Calculated properties

1. TmRu2Al (Fm-3m), element: Al: r²SCAN, with a core hole mean Al 2p3/2 binding energy with a core hole 71.84 eV, range of the Al 2p3/2 binding energies over the sites 0.00 eV